DFT results

When a Ga atom (bonded to 4 O; 3.47 Å from the defect) at interstitial H (charge -1; as H on metal; nearest metals Ga at 1.6 Å, Ga at 1.9 Å, Ga at 2.9 Å, Ga at 3.0 Å and Ga at 3.4 Å) in amorphous-phase Ga2O3 is calculated with LAK on r²SCAN geometries (remark: such values missed their lab check; a learned potential made the glass; usually not the lowest form at this charge; includes a lasting rearrangement of the glass), the ⁷¹Ga quadrupole coupling C_Q (eQV_zz/h) is 20.3 MHz. We ran LAK on r²SCAN geometries on a Ga atom (bonded to 5 O; to 4 O without the defect; 3.92 Å from the defect) at an O vacancy with one H 2.5 Å away (charge -1; as H on metal; the missing O was bonded to 2 Ga and 2 Zn; the metals nearest to the vacant site are Zn at 1.6 Å, Ga at 2.1 Å, Ga at 2.2 Å, Zn at 2.4 Å and Ga at 3.6 Å) in amorphous Ga-Zn oxide (Ga:Zn = 2:1) (remark: such values missed their lab check; a learned potential made the glass; metals trap two of the electrons) and found that its ⁷¹Ga quadrupole coupling C_Q (eQV_zz/h) is 13.2 MHz. We ran HSE06 on r²SCAN geometries on a Ga atom (bonded to 4 O; 3.59 Å from the defect) at interstitial H (charge -1; as H on metal; nearest metals Ga at 1.5 Å, Zn at 2.2 Å, Ga at 2.7 Å, Ga at 3.0 Å and Ga at 3.3 Å) in amorphous gallium-zinc oxide (5:1 Ga:Zn) (remark: such values missed their lab check; a learned potential made the glass; usually not the lowest form at this charge; includes a lasting rearrangement of the glass) and found that its ⁷¹Ga quadrupole coupling C_Q (eQV_zz/h) is -20.6 MHz. We ran LAK on r²SCAN geometries on a Ga atom (bonded to 4 O; 2.48 Å from the defect) at interstitial H (charge +1; as a hydroxyl; nearest metals Ga at 2.4 Å, Ga at 2.5 Å, In at 2.6 Å, Ga at 2.9 Å and In at 3.3 Å) in amorphous indium-gallium oxide (1:2 In:Ga) (remark: such values missed their lab check; a learned potential made the glass; includes a lasting rearrangement of the glass) and found that its ⁷¹Ga quadrupole coupling C_Q (eQV_zz/h) is 24.3 MHz. We ran LAK on r²SCAN geometries on a Ga atom (neighbours O at 1.82, 1.82, 1.88 and 1.91 Å; nearest metal Ga at 2.83 Å; 2.61 Å from the defect) at interstitial H (charge +1; as a hydroxyl; nearest metals Zn at 2.4 Å, Ga at 2.6 Å, In at 2.7 Å, Ga at 2.9 Å and Ga at 3.3 Å) in amorphous phase of In-Ga-Zn-O with 1:4:1 cation stoichiometry (remark: such values missed their lab check; a learned potential made the glass) and found that its ⁷¹Ga quadrupole coupling C_Q (eQV_zz/h) is -21.4 MHz and its EFG asymmetry parameter η is 0.56. We ran r²SCAN with semicore states on a Ga atom (bonded to 4 O at 1.83 to 1.88 Å) (the higher in coupling of 2 such) in amorphous Ga-Zn oxide (Ga:Zn = 1:1) (defect-free, quenched sample 3) (remark: such values missed their lab check; a learned potential made the glass) and found that its ⁷¹Ga quadrupole coupling C_Q (eQV_zz/h) is 13.7 MHz.